{"compound": "hexagonal GaN", "system": "nearest-neighbor Mn_Ga–P_N pair, charge 0, spin 2, about C3v symmetry, nucleus: Ga with 4 N at 1.92 to 1.96 Å, 3.25 Å from the atom with the most spin, mean of 6 alike", "method": "PBEsol on HSE06 geometries", "remark": "the isotropic part lacks core polarization", "A_iso(⁶⁹Ga) [MHz]": 23.0, "Ga-69 dipolar hyperfine constant A_dip (A∥ = A_iso + 2A_dip) [MHz]": 1.16}
{"compound": "splitting of surface-bound Si₂H₆ into adsorbed SiH₃SiH₂ and one hydrogen adatom on the silicon-terminated (112) face of tetragonal WSi₂ precovered with 8.0 chlorine atoms per square nanometer", "system": "A = 1.24 nm²", "method": "r2SCAN+rVV10//rev-vdW-DF2", "remark": "the same calculation in rev-vdW-DF2 missed its lab check on clean surfaces' barriers; the layer has a lower arrangement that the search missed; the saddle has no imaginary mode on a rigid slab; the surface itself rearranges; may include a further rebuilding of the surface; any barrier to entering the layer is left out", "ETS relative to the gas-phase reactant [eV]": 0.18}
{"compound": "Be on Ti's site in amorphous Ru50Ti50", "system": "mean over sites", "method": "PBEsol on r2SCAN geometries", "remark": "the same calculation in r2SCAN missed its lab check; a learned potential made the glass; only 1 site gave a value; sites were chosen for an easy hop of the host's atom", "activation energy of the vacancy hop relative to that of Ti itself (difference in barriers minus vacancy binding) [eV]": -0.27}
{"compound": "C-type Y₂O₃", "system": "Sn_Y, 6-fold O-coordinated Y site, mean distance 2.28 Å, total magnetic moment 0 μB for q = +1 and 1 μB for q = 0", "method": "r2SCAN + one-dimensional multiphonon theory with HSE06 coupling", "remark": "one charge is never the lowest (negative U); from an extrapolated curve; near or past the s-wave limit, so it only shows fast capture; such values missed their lab check badly, and real capture can be far faster", "direct multiphonon electron capture cross-section at 300 K, charge state +1 [cm²]": 3.9e-12}
{"compound": "4H-SiC(0001), with one OH on each top Si atom", "system": "band of the torsion of OH bonded to Si (mixed with the motion of the slab's own bonds; 3 modes per cell) at the reacting site before the step O-H* + HfCl4 → O-HfCl3* + HCl, 1.0 nm² cell", "method": "GGA-PBEsol", "remark": "not checked against measurements; an idealized termination; less sure, as it couples to atoms that were held", "integrated IR absorption intensity per cell, polarised along the surface normal [km/mol]": 0.1}
{"compound": "HfO2", "space_group": "Pca21", "system": "Sc on Hf's site, charge 0, spin 1/2, about C1 symmetry, nucleus: O with 3 Hf at 2.03 to 2.21 Å, 2.59 Å from the atom with the most spin", "method": "r2SCAN on HSE06 geometries", "remark": "a lower, rearranged state exists; the electron may be partly the host's own; in a test radical the isotropic part was over 25% off the all-electron value", "isotropic part of the ¹⁷O hyperfine tensor [MHz]": -17.4, "¹⁷O anisotropic hfi parameter (A∥ − a)/2 [MHz]": -17.1}
{"compound": "surface step Si₂H₆* + I* → SiH₃SiH₂* + HI* on the Sc/Si-terminated (010) surface of ScSi, indexed with axes c < a < b", "method": "rev-vdW-DF2", "remark": "not checked against measurements", "reaction energy for separately adsorbed reactants and products [eV]": 2.06}
{"compound": "AlN with dual cation substitution by In (16.7%) and Y (16.7%) in the layered-hexagonal (h-BN-type) phase, layers held planar", "system": "zero external stress, random alloy modelled by one Al₃₂In₈Y₈N₄₈ SQS", "method": "GGA-PBEsol", "remark": "not checked against measurements", "unit-cell dimension a [Å]": 3.482, "c-axis lattice constant [Å]": 4.485}
{"compound": "MFM capacitor at V = 0 (film: Pca21 ZrO₂ (001), both electrodes: W (110))", "system": "8 cation planes thick, bcc W strained to fit the film, abrupt single-domain model, polarization counted from cubic fluorite, with 1/2 N added for each outermost cation at its top interface, polarized toward the top interface", "method": "r2SCAN+rVV10", "remark": "not checked against measurements", "film-center-to-bulk ratio of out-of-plane polarization [%]": 97}
{"compound": "Mo₂C", "space_group": "Pbcn", "system": "ζ-Fe₂N-type, a shortest and b longest, slip plane (010), shear direction [001], other stresses zero", "method": "r²SCAN", "remark": "this method missed its lab check; in r2SCAN an instability sets in before the peak", "ideal shear strength (ISS) taken as the first peak in true stress [GPa]": 19.8, "ratio of ideal shear strength to shear modulus": 0.132}
{"compound": "a-InGaO (In:Ga = 1:5)", "system": "O atom (bonded to 3 Ga; 2.87 Å from the defect) at an O vacancy (charge 0; the missing O was bonded to 3 Ga; nearest metals Ga at 1.5 Å, Ga at 1.5 Å, Ga at 3.4 Å, Ga at 3.7 Å and Ga at 3.7 Å)", "method": "HSE06 on r2SCAN geometries", "remark": "such values missed their lab check; a learned potential made the glass; includes a lasting rearrangement of the glass", "¹⁷O quadrupole coupling C_Q (eQV_zz/h) [MHz]": 5.05}
{"compound": "gas-phase silylation Ti(CH3)2Cp2 + SiH4 → Ti(SiH3)(CH3)2Cp + CpH", "method": "ωB97X-D3(BJ)", "length of the first reactant's titanium–carbon bond undergoing reaction [Å]": 2.36, "Mayer bond order of the reacting Ti-C bond in the first reactant": 1.91, "Hirshfeld charge q_Ti in reactant 1 [e]": 0.34, "length of the reacting H–Si bond in the second reactant [Å]": 1.48, "MBO(H–Si) for the reacting bond in the second reactant": 0.96}
{"compound": "Si(111), with one H on each top Si atom", "system": "ordered monolayer of the alkene C9H10 (Si-H* + R-CH=CH2 → Si-CH2CH2R*, R = benzyl)", "method": "r2SCAN+rVV10 on rev-vdW-DF2 geometries", "remark": "not checked against measurements; a small difference, which magnifies errors", "reaction energy per additional molecule as coverage goes from 3.13 to 3.91 nm⁻² (negative if favourable) [eV]": -2.0, "reaction energy per additional molecule as coverage goes from 3.91 to 5.21 nm⁻² (negative if favourable) [eV]": -0.3}
{"compound": "elementary step CH₃CCHNCH₃* → CH₃NCHCCH₂* + H* on the Al/Cu-terminated θ-CuAl₂(101) surface", "method": "optB88-vdW//rev-vdW-DF2", "remark": "not checked against measurements; the surface itself rearranges", "reaction energy for separately adsorbed reactants and products [eV]": 0.12}
{"compound": "gaseous VHEt3", "system": "name: triethylhydridovanadium", "method": "ωB97X-D3(BJ)", "center-to-ligand V-H separation [Å]": 1.666, "shortest V–C bond length (central atom to ligand) [Å]": 1.984, "center-to-ligand d_max(V–C) [Å]": 2.006, "smallest angle between two V–C bonds at the same V atom [deg]": 98, "widest C–V–C angle [deg]": 112, "min ∠C-V-H [deg]": 110}
{"compound": "(La + Sb)-doped rutile TiO₂ (16-f.u. cell, Ti sites substituted with 1 La and 1 Sb)", "system": "most stable of the configurations tested, unstressed P1 structure, axes as in ideal rutile with a ≤ b", "method": "LDA", "remark": "not checked against measurements; the rutile cell is partly reconstructed; the rutile cell can't hold a distortion that may lower it", "length of lattice vector a [Å]": 4.588, "lattice constant b [Å]": 4.594, "c lattice parameter [Å]": 2.997, "volume per f.u. [Å3]": 31.58, "largest cell-angle deviation Δθ_max from 90° [deg]": 0.3}